Ca5SrS6 in #12
functional: HSE06
theoretical bandgap: 3.42 eV

TaNbSn in I4mm, (100) surface, 8.8 Å film
functional: LDA
remark: doubtful: it includes the strain energy of another functional's geometry
specific surface energy: 2.33 J/m^2

Ti2NiAl in I4/mmm, neutral Ni vacancy, 32-atom cell
functional: HSE06
DOS within ~0.4 eV of EF: 0.684 states/eV per atom

Al3Ru5Ti2 in #2, Cd atom occupying an Al lattice site (site 1 of 2), 1-in-9 replacement
functional: PET-OMat-S (machine-learned potential)
substitution energy E_sub: 2.94 eV

(001)-oriented KAsF6 surface in #12, 12.6-Å-thick slab
functional: r²SCAN
CBM depth below vacuum: 3.51 eV

ZrCuSiAs-type ZnLaAsO, Hg atom occupying a Zn lattice site, 1-in-8 replacement
functional: SCAN+rVV10
remark: doubtful: it includes the strain energy of another functional's geometry
substitution energy E_sub: 0.95 eV

Mn5NiS8 in I-4m2, Ti substituting for Mn (6-fold site), 1 in 10
functional: PBEsol
unit-cell edge length a: 6.744 Å
lattice parameter c: 9.528 Å
average bond length at the dopant site (6 nearest neighbors): 2.411 Å
relative change in volume per atom: 1.644 %

Ni4PdPt4Fe3 in #6, neutral Ni on the Fe site (next to 5 Ni and 7 Pt), 24-atom cell, chemical potentials of the pure elements
functional: PET-OMat-S (machine-learned potential)
E_f: 0.39 eV

PdNb, (100)-oriented film, thickness ≈ 9 Å, indices referred to the ordered cell, Ta substituted for the outermost Nb
functional: PBEsol
average nearest-neighbor distance: 2.666 Å
thickness d from the bottommost to the topmost atom: 6.747 Å
minimum distance d_min from a substitution site to any atom in the rest of the slab: 2.654 Å

ZnKP in #187, Hg atom occupying a Zn lattice site, x_Hg = 7.14%
functional: TPSSh
remark: doubtful: the k-mesh, or the interpolation on it, may be too coarse
theoretical largest gap near EF: 1.415 eV
theoretical electronic gap between occupied and empty levels: 1.415 eV

Cu4MoW3O14 in P1
functional: PBEsol
E_form: -1.61 eV atom⁻¹

In2YKCl6 in #146, Tl atom occupying an In lattice site (site 2 of 2), 1-in-6 replacement
functional: HSE06
unit-cell edge length a: 7.797 Å
lattice parameter c: 19.56 Å
average bond length at the dopant site (6 nearest neighbors): 3.271 Å
relative change in volume per atom: 0.086 %

(010)-oriented GaY3Se2 surface in #71, 14.4-Å-thick slab
functional: HSE06
work function Φ: 3.38 eV

AlZn3Y4 in #47, neutral Y vacancy (next to 2 Al and 6 Zn), 32 atoms/cell
functional: HSE06
DOS within ~0.4 eV of EF: 0.576 states/eV per atom

Sc4Mg5Ca in #123, neutral Ca on the Mg site (site 3 of 3), 40 atoms/cell
functional: HSE06
DOS within ~0.4 eV of EF: 0.759 states/eV per atom

(100)-oriented Co3Ru2 surface in #12, 7.2-Å-thick slab
functional: LDA
work function Φ: 5.11 eV

(100)-oriented Zr3GeO surface in #63, 7.0-Å-thick slab
functional: PBEsol
specific surface energy: 2.04 J/m^2

Ni3Co2 in #166
functional: PBEsol
compression modulus: 234 GPa

(100)-oriented ordered Hg0.75Zn0.25Te surface in #121, 16.0-Å-thick slab
functional: PBEsol
theoretical minimum vertical band gap: 0.740 eV

(110)-oriented RhZrAs surface in #216, 6.4-Å-thick slab
functional: PBEsol
work function Φ: 3.95 eV

(010)-oriented Ni2CoTe2 surface in #72, 15.5-Å-thick slab
functional: HISS
remark: doubtful: it includes the strain energy of another functional's geometry
specific surface energy: 0.40 J/m^2

Ni2Co2Fe in #107, Ru atom occupying a Co lattice site (next to 8 Co and 4 Fe), 1-in-18 replacement
functional: r²SCAN+rVV10
remark: doubtful: it includes the strain energy of another functional's geometry
substitution energy E_sub: 0.69 eV

MoZr2Ti2C5 in #160
functional: HISS
DOS within ~0.4 eV of EF: 0.162 states/eV per atom

InYSe3 in #161
functional: PBEsol
E_form: -1.14 eV atom⁻¹